First-principles data

NaBSe3 in Cc / r2SCAN+rVV10 / density 3.82 g/cm³ / energy above competing phases 33 meV/atom / cohesive energy 3.62 eV/atom
K2PdCl6 in Fm-3m / HSE06 / net moment 0.0 μB/atom
BaTaNbO6 in Pc / r²SCAN / static permittivity 43
ordered GeI0.5Cl1.5 in Cm / r²SCAN / net moment 0.0 μB/atom
TlBSe3 in Cc / r2SCAN+rVV10 / energy of formation -0.3 eV/atom
Li4ZnP2 in R3m / r²SCAN / density 2.61 g/cm³ / energy above competing phases 26 meV/atom / cohesive energy 2.79 eV/atom
ScWTcRu in F-43m / r²SCAN / energy of formation -0.3 eV/atom
Au2Hg in Cmcm / r²SCAN / volume 19 Å³/atom
HfSeS2 in Pm / r2SCAN+D4, averaged at 300 K / mean hole mass 1.50 mₑ
TlCuZnS2 in I-4m2 / r2SCAN+rVV10 / energy of formation -0.5 eV/atom
LiBaVO4 in I-4 / r2SCAN, of the electrons alone, at long wavelengths / refractive index 1.790 / birefringence 0.036
CsBiF4 in P21 / rev-vdW-DF2 / energy of formation -2.7 eV/atom
Zr3Al2C4 in R-3m / PBE / density 5.55 g/cm³ / energy above competing phases 58 meV/atom / cohesive energy 6.90 eV/atom / states at Fermi level 0.18 per eV per atom
CsCuS2 in Cmcm, temperature: 300 / PET-MAD, anharmonic (SCPH), on a structure that the potential relaxed and DFT didn't / lowest static frequency in the superlattice at 300 K by SCPH in a learned potential -20 cm⁻¹ / static frequency of the softest mode that doubles the cell at 300 K by SCPH in a learned potential -20 cm⁻¹ / anharmonicity σ, with zero-point motion, at 300 K by SCPH in a learned potential 0.29 / anharmonicity σ, without zero-point motion, at 300 K by SCPH in a learned potential 0.30
RbAuTe in Cmcm / r2SCAN+rVV10 / energy of formation -0.7 eV/atom
CsCeCuS3 in Cmcm / r²SCAN / density 4.42 g/cm³ / energy above competing phases -106 meV/atom / cohesive energy 4.53 eV/atom